First-principles data

| Formula | Symmetry | Case | Functional | Electron affinity [eV] |
|---|---|---|---|---|
| Ba<sub>5</sub>Nb<sub>2</sub>O<sub>10</sub> (010) | Cmc2<sub>1</sub>, orthorhombic | outermost layer a half-occupied layer of Ba, subsurface a half-occupied layer of Ba and O, from the bulk band edges | HSE06 | 0.67 |
| stibnite Sb<sub>2</sub>S<sub>3</sub> (100) | Pnma, orthorhombic | outermost layer S, subsurface Sb, from the bulk band edges | r2SCAN+rVV10 | 4.13 |
| Gd3NbO7 | Cmcm | (110) surface, ending in half a plane of O over 2 O and Gd, from the bulk band edges | r2SCAN | 2.88 |
| CuSnIrS<sub>4</sub> (101) | Imma, orthorhombic | outermost layer Cu, subsurface 2 S, from the bulk band edges | r2SCAN | 5.12 |